monoclinic GaAl<sub>2</sub>As<sub>3</sub> in Cc, Al<sub>i</sub> center, in the growth regime where the defect forms most readily by r2SCAN with HSE06 band edges (remark: further charges may be stable) => ΔE<sub>f</sub>(q = +1) with the Fermi energy at the VBM 1.55 eV
Ba2OTe in P4/nmm, La on Ba's site, site 2a at 0.75 0.25 0, in the growth that favours it most by r2SCAN+rVV10 with HSE06 band edges (remark: further charges may be stable) => ΔE<sub>f</sub>(q = +1) with the Fermi energy at the VBM -2.53 eV, ΔE<sub>f</sub>(q = 0) with the Fermi energy at the VBM 0.06 eV
kieserite (MgSO<sub>4</sub>·H<sub>2</sub>O) by DFT (r2SCAN) => Mg a-axis RMS displacement at 298 K 0.085 angstrom, b-axis RMS displacement of Mg at 298 K 0.088 angstrom, rms displacement of Mg along c at 298 K 0.084 angstrom, H a-axis RMS displacement at 298 K 0.160 angstrom, b-axis RMS displacement of H at 298 K 0.161 angstrom, rms displacement of H along c at 298 K 0.162 angstrom
zinc blende CoN by DFT (r2SCAN) => root-mean-square displacement of Co along one axis at 0 K 0.042 angstrom, root-mean-square displacement of N along one axis at 0 K 0.055 angstrom
orthorhombic HfRhPdPt in Pmmm by DFT (r2SCAN) => EFG tensor eigenvalue V<sub>zz</sub> for Hf -3.32 ×10²¹ V/m², asymmetry parameter of the electric field gradient at Hf 0.60, modulus of the hafnium nuclear quadrupole coupling e²Qq/h 270 MHz, highest nuclear quadrupole resonance frequency of hafnium 55.7 MHz
tetragonal Mg<sub>2</sub>IrAu in P4/mmm by DFT (r2SCAN) => modulus of the iridium nuclear quadrupole coupling e²Qq/h 206 MHz, highest nuclear quadrupole resonance frequency of iridium 103 MHz, EFG tensor eigenvalue V<sub>zz</sub> for Au 25.8 ×10²¹ V/m², asymmetry parameter of the electric field gradient at Au 0.00, modulus of the gold nuclear quadrupole coupling e²Qq/h 342 MHz, highest nuclear quadrupole resonance frequency of gold 171 MHz
monoclinic BaOsO<sub>4</sub>Br in C2/m by r2SCAN+rVV10 => modulus of the osmium nuclear quadrupole coupling e²Qq/h 443 MHz, highest nuclear quadrupole resonance frequency of osmium 223 MHz
orthorhombic TaCoRuPt in Pmmm by DFT (r2SCAN) => asymmetry parameter of the electric field gradient at Ta 0.10
Ti3MnIr4 in P4/mmm by DFT (r2SCAN) => modulus of the iridium nuclear quadrupole coupling e²Qq/h 170 MHz, highest nuclear quadrupole resonance frequency of iridium 96.9 MHz
monoclinic Ni<sub>3</sub>Pd<sub>4</sub>Cu in C2/m by DFT (r2SCAN) => EFG tensor eigenvalue V<sub>zz</sub> for Cu -0.72 ×10²¹ V/m², asymmetry parameter of the electric field gradient at Cu 0.23, modulus of the copper nuclear quadrupole coupling e²Qq/h 3.83 MHz, highest nuclear quadrupole resonance frequency of copper 1.93 MHz
PbMn(PO4)2 in C2/m by r2SCAN with spin–orbit coupling => orbital magnetic moment of manganese with spins along [−0.59 0.09 1] -0.017 μB, orbital magnetic moment of manganese with spins along [1 −0.54 0.74] -0.017 μB
orthorhombic CaAuGa in Pnma, Mössbauer hyperfine parameters of 197Au by DFT (r2SCAN) => Au quadrupole splitting 2.11 mm/s, EFG tensor eigenvalue V<sub>zz</sub> for Au 19.3 ×10²¹ V/m², asymmetry parameter of the electric field gradient at Au 0.43
orthorhombic IrCu<sub>2</sub>Zn<sub>8</sub> in Immm by DFT (r2SCAN) => EFG tensor eigenvalue V<sub>zz</sub> for Ir -7.63 ×10²¹ V/m², asymmetry parameter of the electric field gradient at Ir 0.32, modulus of the iridium nuclear quadrupole coupling e²Qq/h 150 MHz, highest nuclear quadrupole resonance frequency of iridium 76.5 MHz
monoclinic AgAuO<sub>2</sub> in P2<sub>1</sub>/c, Cd<sub>Ag</sub> center, μ<sub>i</sub> fixed by the host's decomposition phases by r2SCAN with HSE06 band edges (remark: further charges may be stable) => ΔE<sub>f</sub>(q = +1) with the Fermi energy at the VBM 0.12 eV
monoclinic BiMnIn<sub>2</sub>S<sub>6</sub> in P2<sub>1</sub>/m by r2SCAN+rVV10 => Bi phonon band center 76 cm^-1, Mn phonon band center 194 cm^-1, In phonon band center 116 cm^-1, S phonon band center 229 cm^-1
La4InAl in C2/m by DFT (r2SCAN) => asymmetry parameter of the electric field gradient at In 0.11